Crystal, Space group, Functional, Lowest ω_opt(Γ) (< 0 if imaginary) [cm^-1], Mean electronic dielectric constant ε∞, Mean long-wavelength refractive index
Al2Ga4P3As3, "P-4m2, no. 115", r2SCAN+D4, 61.42, 9.319, 3.053